Computed values

Compound  Symmetry  Case  experiment  Theory  Remark  Surface energy per unit area [J m-2]
Co<sub>2</sub>Fe<sub>3</sub>Ni(100) surface  #65  5.8 Å film  -  MACE-MPA-0 (machine-learned potential)  -  2.24
HInO<sub>2</sub>(100) surface  #31  6.7 Å film  -  PBE+D4  doubtful: it includes the strain energy of another functional's geometry  1.27
AlB3P2As2  R3m  (11-20) surface, 8.5 Å film  -  PBEsol  doubtful: it includes the strain energy of another functional's geometry  1.11
Ge2N2O  Imm2  (110) surface, 11.8 Å film  -  PBE  -  1.49
B<sub>6</sub>Sr(311) surface  #221  5.0 Å film  -  PBEsol+D3  doubtful: it includes the strain energy of another functional's geometry  2.63
Na2PtH6  Fm-3m  (111) surface, 12.5 Å film  -  r2SCAN  -  0.22
B2 CuY(110) surface  -  7.3 Å film  -  r2SCAN  doubtful: it includes the strain energy of another functional's geometry  1.20
rutile-type O<sub>2</sub>Si(110) surface  -  11.9 Å film  O2Si (amorphous): mean surface energy 0.259 J/m² (296 K, heat of solution)  PBEsol  -  1.31